1. bare Ru(0001) versus 4H-SiC(0001), with one H on each top Si atom, initial uptake of bis(ethylcyclopentadienyl)ruthenium after the inhibitor (dimethylamino)trimethylsilane (100 Pa; a layer with a one-molecule gap in each cell wherever it stays), precursor at 10 Pa: transition-state theory on rev-vdW-DF2//r²SCAN+rVV10 (no better than guessing on published processes) (remark: this method missed its lab check on sticking probabilities; first steps on ideal surfaces, not a film's selectivity; this approach missed its lab check on selectivity; uptake on H-terminated SiC is rough; uptake on Ru(0001) may be too high) log10 of the uptake rate on Ru(0001) over that on H-terminated SiC (150 °C) 37.3, log10 of the uptake rate on Ru(0001) over that on H-terminated SiC (250 °C) 31.0, log10 of the uptake rate on Ru(0001) over that on H-terminated SiC (350 °C) 26.7